DFT results

MgZnO2 [P4/nmm] was studied in ensemble Monte Carlo (on r2SCAN's valleys corrected by HSE06), where its electron v_avg from x = 0 to 50 nm under an applied field of 300 kV/cm equals 1.76 10⁷ cm/s and its electron drift velocity at 300 kV/cm equals 1.81 10⁷ cm/s.